Within r2SCAN+rVV10, monoclinic P21/c Hf0.5Zr0.5O2 with 6.25% cation-site Gd doping and 1.56% of O sites vacant for charge compensation (in-plane lattice fixed to the polar phase's (001) plane at -3% biaxial strain, most stable orientation of this phase, one Hf15Zr15Gd2O63 special quasirandom structure) is found to have an average Born effective charge of Gd of 3.97 e, an average Born effective charge of Hf of 5.16 e, an average Born effective charge of Zr of 5.25 e and an average Born effective charge of O of -2.60 e.
Within r2SCAN+rVV10, polar orthorhombic (Pca21) HfO2 with Gd on 6.25% of the cation sites and compensating vacancies on 1.56% of the O sites ((001) film at 0% biaxial strain, one quasi-random Hf30Gd2O63 cell) is found to have an average Born effective charge of Gd of 4.02 e, an average Born effective charge of Hf of 5.17 e and an average Born effective charge of O of -2.59 e.